Simulation summary

With r2SCAN+D3(BJ)-ATM, we obtain for Te substituting for Br (Te(Br)) in AuBa2BrO2 (R-3m) (1 out of 4) a net μ_spin per cell of 0.999 Bohr magnetons and a highest spin moment of any atom of 0.363 Bohr magnetons.
With DFT-PBEsol, we obtain for Re substituting for Ni in hcp Ni (P63/mmc) (1 in 36) (remark: doubtful) a net μ_spin per cell of 17.91 Bohr magnetons.
Calculations on a neutral Cl monovacancy (V(Cl)) in a sheet of Ag2Cl6Hf (calculated in a cell of 36 atoms) with DFT-PBEsol yield a net μ_spin per cell of 1 Bohr magnetons and a highest spin moment of any atom of 0.120 Bohr magnetons.
Calculations on Te substituting for I (Te(I)) (4-fold site) in I3MnRb (P-1) (1 out of 18) with DFT (LDA) yield a net μ_spin per cell of 1 Bohr magnetons and a highest spin moment of any atom of 4.464 Bohr magnetons.
With HLE17, we obtain for a neutral Cl vacancy in CsClF2 (R-3m) (32-atom cell) a net μ_spin per cell of 1 Bohr magnetons and a highest spin moment of any atom of 0.294 Bohr magnetons.
Calculations on Cl substituting for O (Cl(O)) in B2Ba2MgO6 (R-3m) (1 out of 24) with DFT-PBEsol yield a net μ_spin per cell of 1 Bohr magnetons and a highest spin moment of any atom of 0.263 Bohr magnetons.
Calculations on Pd substituting for Zn (Pd(Zn)) (site 3 of 3) in 6H-SZn (1 out of 18) with r2SCAN+rVV10 (remark: doubtful: the moment doesn't fit the electron count, so bands are partly filled on this k-mesh) yield a net μ_spin per cell of 1.75 Bohr magnetons and a highest spin moment of any atom of 0.772 Bohr magnetons.
With MGGAC, we obtain for Co substituting for Hf in HfO2 (P42/nmc) (6.25% Co) (remark: doubtful: the run may have ended in a false, metastable or unconverged electronic or spin state) a net μ_spin per cell of 3.001 Bohr magnetons and a highest spin moment of any atom of 2.565 Bohr magnetons.
Calculations on neutral interstitial P (P(i)) in Al8As7P (R3) (calculated in a cell of 64 atoms) with r2SCAN+D3(BJ) yield a net μ_spin per cell of 1 Bohr magnetons and a highest spin moment of any atom of 0.226 Bohr magnetons.
Calculations on As substituting for S (As(S)) (site 1 of 6) in Hf2S3Se (P3m1) (x_As = 4.17%) with optB86b-vdW (remark: doubtful: the moment doesn't fit the electron count, so bands are partly filled on this k-mesh) yield a net μ_spin per cell of 0.555 Bohr magnetons and a highest spin moment of any atom of 0.102 Bohr magnetons.
Calculations on Cl substituting for Te (Cl(Te)) (3-fold site) in a sheet of As2Te3 (x_Cl = 16.7%) with DFT-r2SCAN (remark: doubtful: the moment doesn't fit the electron count, so bands are partly filled on this k-mesh) yield a net μ_spin per cell of 0.667 Bohr magnetons and a highest spin moment of any atom of 0.188 Bohr magnetons.
Calculations on Cd substituting for Fe (Cd(Fe)) in FFeO4S (C2/c) (1 out of 4) with r2SCAN+rVV10 (remark: not the ground state) yield a net μ_spin per cell of 14 Bohr magnetons and a highest spin moment of any atom of 4.044 Bohr magnetons.
With TPSS, we obtain for a neutral Mg monovacancy (V(Mg)) in GeMg2O8Si2 (C2/m) (calculated in a cell of 26 atoms) a net μ_spin per cell of 2 Bohr magnetons and a highest spin moment of any atom of 0.699 Bohr magnetons.
With DFT-PBEsol, we obtain for Nb substituting for Si (Nb(Si)) (site 2 of 4) in O2Si (P1) (1 out of 16) a net μ_spin per cell of 1 Bohr magnetons.
Calculations on Mo substituting for Ta (Mo(Ta)) in NbO8TaY2 (Cm) (1 out of 4) with r2SCAN+rVV10 yield a net μ_spin per cell of 1 Bohr magnetons and a highest spin moment of any atom of 0.504 Bohr magnetons.
Calculations on K substituting for Cs (K(Cs)) in Cs2F6Mo (P-3m1) (1 out of 6) with r2SCAN+D3(BJ) yield a net μ_spin per cell of 6 Bohr magnetons and a highest spin moment of any atom of 1.250 Bohr magnetons.